cubic SiC₂N₄ (100)/cubic BaSe (100) was studied in r2SCAN+rVV10, where its work of separation equals 0.916 J/m², its shortest nearest-neighbour distance across the interface equals 2.30 angstrom and its interface dipole equals 2.85 eV.
orthorhombic AlGaN₂ (100) [wurtzite (11-20)]/tetragonal CaMoO₄ (001) was studied in r2SCAN+rVV10 with HSE06 band edges, where its barrier height for holes going from AlGaN₂ to CaMoO₄ equals 1.93 eV and its barrier height for electrons going from CaMoO₄ to AlGaN₂ equals 1.50 eV.
Within r2SCAN+rVV10, rhombohedral BiAlO₃ (112̄0)/orthorhombic Sb₂S₃ (100) is found to have a work of separation of 0.738 J/m², a shortest nearest-neighbour distance across the interface of 2.01 angstrom and an interface dipole of 0.0864 eV.
P4/nmm HfSiS(001) on Fm-3m HfO2(110), fit 2 was studied in r2SCAN+rVV10, where its shortest nearest-neighbour distance across the interface equals 2.99 angstrom and its interface dipole equals -0.238 eV.
hexagonal C (0001) on a TiO₂ (101) [I4₁/amd] substrate, lattice match 2 was studied in r2SCAN+rVV10 with HSE06 band edges (remark: this method failed a lab check: a barrier's change between two metals on one substrate), where its n-type SBH equals 0.284 eV and its p-type SBH equals 3.31 eV.
Within r2SCAN+rVV10, orthorhombic RuAs₂ (101)/cubic Ge (100) is found to have a work of separation of 1.84 J/m², a shortest nearest-neighbour distance across the interface of 2.45 angstrom and an interface dipole of 0.199 eV.
MgS/ZnSe on MgS(110) was studied in HSE06 + spin-orbit coupling, where its barrier height for electrons going from MgS to ZnSe equals -0.594 eV, its barrier height for holes going from MgS to ZnSe equals -1.62 eV, its computed energy gap of MgS equals 4.54 eV and its computed energy gap of ZnSe equals 2.32 eV.
MAX-phase Zr₂InN (0001)/fcc Ni (111) was studied in r2SCAN+rVV10, where its work of separation equals 5.12 J/m², its shortest nearest-neighbour distance across the interface equals 2.44 angstrom and its work function of Zr₂InN minus that of Ni equals -0.437 eV.
Within r2SCAN+rVV10 with HSE06 band edges, orthorhombic Si₂N₂O (100)/rhombohedral CaPdF₆ (011̄2) is found to have a barrier height for holes going from Si₂N₂O to CaPdF₆ of 2.06 eV and a barrier height for electrons going from CaPdF₆ to Si₂N₂O of 4.27 eV.
face-centered cubic Ag (100)/cubic PtP₂ (100) was studied in r2SCAN+rVV10 (remark: this method failed a lab check: work of separation), where its work of separation equals 2.02 J/m².
Within r2SCAN+rVV10 with HSE06 band edges, PbO on ZrSe3 (remark: this method failed a lab check: barrier for holes) is found to have a barrier height for holes going from ZrSe₃ to PbO of -0.211 eV.
Within r2SCAN+rVV10, the In (101)/fluorite-type CeO₂ (110) interface is found to have an interfacial separation of 2.50 angstrom.
Within r2SCAN+rVV10 with HSE06 band edges, cubic AlP (100)/cubic BaO (100) is found to have a barrier height for holes going from AlP to BaO of 1.54 eV and a barrier height for electrons going from BaO to AlP of 0.577 eV.
Within r²SCAN, the interface between TaTl and a-HfO₂ (remark: a learned potential made the glass) is found to have a Φm of the separated electrode of 3.81 eV and an unrelaxed W_sep of 0.622 J/m².
cubic ZnTe (110)/rhombohedral Al₂O₃ (0001) was studied in r2SCAN+rVV10 with HSE06 band edges, where its barrier height for holes going from ZnTe to Al₂O₃ equals 2.62 eV and its barrier height for electrons going from Al₂O₃ to ZnTe equals -3.54 eV.
Nb10C7 (space group C2/m) was studied in r²SCAN, where its computed VBM–CBM gap equals 0.0 eV.
Within r2SCAN+rVV10, R-3 CrI3(0001) on P-3m1 Nd2O3(0001) is found to have a work of separation of 0.359 J/m², a shortest nearest-neighbour distance across the interface of 3.75 angstrom and an interface dipole of -0.381 eV.
Within r2SCAN+rVV10 with HSE06 band edges, cubic ThN (111) on a rhombohedral Sr₂NBr (101̄4) substrate (remark: this method failed a lab check: a barrier's change between two metals on one substrate) is found to have an n-type SBH of 2.12 eV and a p-type SBH of 0.761 eV.
Within r2SCAN+rVV10, cubic SrS (100)/cubic LaP (100) is found to have a work of separation of 1.30 J/m², a shortest nearest-neighbour distance across the interface of 3.01 angstrom and an interface dipole of -0.785 eV.
Immm Na2PtO2(001) on R-3m Bi2GeTe4(0001) was studied in r2SCAN+rVV10, where its work of separation equals 0.423 J/m², its shortest nearest-neighbour distance across the interface equals 3.14 angstrom and its interface dipole equals -1.77 eV.
orthorhombic YGe (001)/rhombohedral Ca₂PI (0001) was studied in r2SCAN+rVV10, where its shortest nearest-neighbour distance across the interface equals 2.97 angstrom and its interface dipole equals -0.106 eV.
a vertical YOI/ZrSeS heterostructure of monolayers was studied in r2SCAN+rVV10, where its binding energy between the layers equals 11.8 meV/Å^2, its interlayer spacing equals 3.59 angstrom and its interface dipole equals -0.0873 eV.
tetragonal TaRu (111) on an orthorhombic BaCu₂S₂ (100) substrate was studied in r2SCAN+rVV10 with HSE06 band edges (remark: this method failed a lab check: a barrier's change between two metals on one substrate), where its n-type SBH equals 0.786 eV and its p-type SBH equals 1.25 eV.
Within r²SCAN, the interface between Ru₃Ir and a-Al₂O₃ (remark: a learned potential made the glass) is found to have a Φm of the separated electrode of 4.57 eV and an unrelaxed W_sep of 1.64 J/m².
1L-WSSe (S side down)/W (110) was studied in r2SCAN+rVV10 with HSE06 band edges (remark: this method failed a lab check: a barrier's change between two contacts, against spectra), where its n-type SBH equals 0.655 eV and its p-type SBH equals 1.28 eV.
Within r²SCAN, the (201) surface plane of tetragonal Pm₂YSi₂ (space group P4/mbm) is found to have a surface energy σ of 1.2 J/m².
Within r2SCAN+rVV10, cubic ScPt (110)/cubic PdCu₃ (110) is found to have a work of separation of 3.13 J/m², a shortest nearest-neighbour distance across the interface of 2.53 angstrom and a work function of ScPt minus that of PdCu₃ of -0.666 eV.
1L-ZrS₃/TiSe₂ was studied in r2SCAN+rVV10, where its unrelaxed work of adhesion equals 0.271 J/m², its interfacial spacing equals 3.35 angstrom, its work function Φ of the contact equals 5.50 eV and its vacuum level (VL) shift due to the added sheet equals -0.102 eV.
monoclinic SrBiO₃ (010)/cubic BAs (110) was studied in r2SCAN+rVV10 with HSE06 band edges, where its barrier height for holes going from SrBiO₃ to BAs equals -0.525 eV and its barrier height for electrons going from BAs to SrBiO₃ equals -1.19 eV.
α-W (110) on a tetragonal CdZnTe₂ (100) [zincblende (110)] substrate was studied in r2SCAN+rVV10 with HSE06 band edges (remark: this method failed a lab check: a barrier's change between two metals on one substrate), where its n-type SBH equals -0.0175 eV and its p-type SBH equals 1.55 eV.
Within r2SCAN+rVV10 with HSE06 band edges, tetragonal ZnSnAs₂ (110)/double perovskite Ca₃WO₆ (101̄) is found to have a barrier height for holes going from ZnSnAs₂ to Ca₃WO₆ of 3.15 eV and a barrier height for electrons going from Ca₃WO₆ to ZnSnAs₂ of -0.824 eV.
Within r²SCAN, Cr₃Ge on SiGe (100) is found to have a γ_int of 1.38 J/m².